Compound & Space group & Functional & Volume-normalized absorption cross section of a small nanosphere in water (400–700 nm) [μm²/μm³] & Volume-normalized absorption cross section of a small nanosphere in water (700–1350 nm) [μm²/μm³] \\
\hline
Au$_6$Hf$_2$Rh & C2/m, No. 12 & r²SCAN & 12 & 5.1 \\